Simulation summary

According to PET-OMAD-S (machine-learned potential), Sn3Cd3STe5 (Cm) has an E_form of -0.30 eV/atom.
According to OFR2, YHgPb (P63mc) (remark: doubtful: it includes the strain energy of another functional's geometry) has an E_form of -0.38 eV/atom.